Task: estimate the DFT-PBEsol result for cubic WFePb2O6 (#225) (lattice fixed to that of Ba2FeWO6).
Answer: electronic DOS in a window of about ±0.2 eV centered on the Fermi energy 0.249 states/eV per atom, electron spin polarization in an energy window around E_F -99.98 % and maximum local spin moment 3.626 μ_B